Calculated properties

The reaction SbH* → Sb* + H* (decomposition of an adsorbed fragment; the group's H moves to a surface Si atom that is two bonds from its site) bridging the two atoms of one dimer (Si and Si) on otherwise uncovered Si₀.₅Ge₀.₅(001)-2×1, commensurate with the silicon lattice at −2.0% strain (slab model with a 2.36 nm² lateral cell) was studied in r2SCAN+rVV10 (remark: one random arrangement of the alloy), where its H-Si bond length of the newly formed bond in the product equals 1.49 angstrom.